Calculated properties

Crystal  Case  Theory  Shortest bond length from Ru to the ligand's phosphoryl O [angstrom]  Longest Ru–O(phosphoryl) distance [angstrom]  Ru–OOH distance [angstrom]  Shortest ruthenium–water bond length [angstrom]  Longest Ru–water bond distance [angstrom]
aqueous [Ru(H2PO4)2(OH)(H2O)3] complex  octahedral, doublet, ligand bound by 2 phosphoryl O, protonated at phosphoryl O ×4; ligand, in any protonation state: phosphate  B3LYP-D4/C-PCM with no outer waters  2.055  2.123  1.931  2.088  2.114